{"formula": "elementary step MoCl3* + * → MoCl2* + Cl* on Mo(321)", "xc": "harmonic transition-state theory on optB88-vdW//rev-vdW-DF2", "remark": "the same calculation in rev-vdW-DF2 missed its lab check on barriers; no saddle, as the path falls straight to the products; a reactant or product has no intact minimum; further bonds break past the saddle", "log10 of the reverse rate constant in s⁻¹ at 300 °C, per site at unit coverages": 4.5}